Computed values

1. bilayer of α-In2Se3 (fourfold side down) on α-In2Se3 (fourfold side up) midway between AcBbA BcCaB and AcBbA CaAbC stacking, at +4% biaxial strain, sites lettered from the bottom, anions in capitals: optB86b-vdW (remark: not checked against measurements; sensitive to the choice of valence shells) energy relative to AcBbA BcCaB stacking 28.28 meV per unit cell, interlayer spacing between the facing atomic planes 3.100 Å